Calculations on an O atom (bonded to 3 Ga at 1.81 to 1.90 Å) in amorphous In-Ga-O with In:Ga = 1:5 (defect-free, quenched sample 5) with LAK on r2SCAN geometries (remark: such values missed their lab check; a learned potential made the glass) yield a ¹⁷O quadrupole coupling C_Q (eQV_zz/h) of 5.44 MHz.